DD-r²SCANH with spin-orbit coupling gives cubic LaAlO₃ (space group Pm3̄m) a DD-r²SCANH Eg(min. direct) − Eg(fundamental) of 0.12 eV. r²SCAN gives Mn₃Co₂Si₃ (space group P6₃/mcm) a net spin moment of 1.3 μB per atom. r²SCAN+U predicts that cubic TlMnCl₃ has a formation energy of -1.5 eV atom⁻¹. r²SCAN gives SrTc2O6 (space group P42/mnm) a formation energy of -1.9 eV atom⁻¹. r²SCAN predicts that Ce₄Fe₃B₆ (space group R3̄m) has a volume per atom of 14 Å³/atom. r²SCAN+U gives CoFeO₃ (space group R3c) a volume per atom of 9 Å³/atom. r²SCAN+U+rVV10 gives Cs₂MnCl₄ (space group I4/mmm) a formation energy of -2.1 eV atom⁻¹. Experimentally, Cs2MnCl4 (phase not stated) has a formation enthalpy of -333.8 kcal/mol (298 K, solution calorimetry). r²SCAN predicts that Co₂FeSi (space group Fm3̄m) has a volume per atom of 11 Å³/atom. HSE06 predicts that Ba₂AlF₇ (space group P4₂/m) has a calculated energy band gap of 8.6 eV. r²SCAN predicts that CsSrAs (space group P4/nmm) has a theoretical density of 3.94 g/cm^3 and a cohesive energy (E_coh) of 2.79 eV atom⁻¹. r²SCAN predicts that Mn₄Ru₂TlTe₂ (space group I4/mmm) has a volume per atom of 20 Å³/atom. r²SCAN predicts that CsFe₂PTe (space group I4mm) has a largest site-resolved magnetic moment of 2.91 μ_B, a Js of 0.00 T and a ferromagnetic stabilization energy relative to the lowest competing magnetic order of -273.4 meV per magnetic atom. HSE06 predicts that ZnTh(BO3)2 (space group I-42d) has a calculated energy band gap of 5.7 eV. r²SCAN gives YZnPO (space group R-3m) a formation energy of -2.1 eV atom⁻¹. r²SCAN predicts that BaSrAlO₂(BO₃) (space group P4bm) has a net spin moment of 0.0 μB per atom. r²SCAN gives SrTcO3 (space group Pnma) a theoretical density of 6.27 g/cm^3, a decomposition energy ΔEd (compound minus competing phases) of -61 meV/atom and a cohesive energy (E_coh) of 5.74 eV atom⁻¹. r²SCAN gives zabuyelite (Li₂CO₃) a formation energy of -2.0 eV atom⁻¹. In experiments on it, the formation enthalpy is -1215.9 kJ/mol (298 K). r²SCAN predicts that CsCl-type CoSi has a calculated energy band gap of 0.0 eV. r²SCAN gives FeCoB (space group P4/mbm) a net spin moment of 1.2 μB per atom. r²SCAN predicts that TiCo3 (space group Fm-3m) has a net spin moment of 1.1 μB per atom. PBE predicts that Mn₅Ni₈Cu₃Ga₄ (space group I4mm) has a volume per atom of 12 Å³/atom. PBE+U predicts that delafossite CuCrO₂ has a theoretical density of 5.39 g/cm^3. r²SCAN+rVV10 predicts that ThMnGeO (space group P4/nmm) has a volume per atom of 18 Å³/atom. HSE06 gives La₂Mn₂O₃Se₂ (space group I4/mmm) a net spin moment of 0.0 μB per atom. r²SCAN+U predicts that NiCrO₃ (space group R32) has a net spin moment of 0.8 μB per atom. r²SCAN+rVV10 gives YMnAsO (space group P4/nmm) a largest site-resolved magnetic moment of 3.76 μ_B, a Js of 0.00 T and a ferromagnetic stabilization energy relative to the lowest competing magnetic order of -512 meV per magnetic atom. r²SCAN predicts that K₆CrMoO₇F₄ (space group P3m1) has a theoretical density of 2.84 g/cm^3, a decomposition energy ΔEd (compound minus competing phases) of 26 meV/atom and a cohesive energy (E_coh) of 4.46 eV atom⁻¹. r²SCAN gives Be₅Mn₂Cr₂S₉ (space group I4̄m2) a volume per atom of 17 Å³/atom. r²SCAN gives NdCr₂AsO (space group I4₁/amd) a theoretical density of 6.51 g/cm^3, a decomposition energy ΔEd (compound minus competing phases) of 82 meV/atom and a density of states at the Fermi level of 0.17 per eV per atom. r²SCAN gives Sr₂TcO₄ (space group I4/mmm) an in-plane strain for the best match to the Ni(001) substrate without symmetry breaking of 11.4 %, a MCIA on the nickel (001) substrate for mismatch up to 2% of 30 Å², a misfit strain for the best simple symmetry-preserving match to Ni(001) of 11.4 % and a lattice mismatch strain with Ni(001) at the best simple match of 11.4 %. r²SCAN+U predicts that rock-salt MnO (space group Fm-3m) has a net spin moment of 0.0 μB per atom. r²SCAN predicts that BaGaON (space group P21) (no spin) has a theoretical density of 5.92 g/cm^3 and a cohesive energy (E_coh) of 4.65 eV atom⁻¹.